At the r2SCAN level, MoCo2Pt (space group I-4m2) shows a calculated band gap with SOC of 0.00 eV.
At the HSE06 level, Al2Cr4Se9 (space group P-3c1) shows a calculated Eg (direct) of 1.26 eV.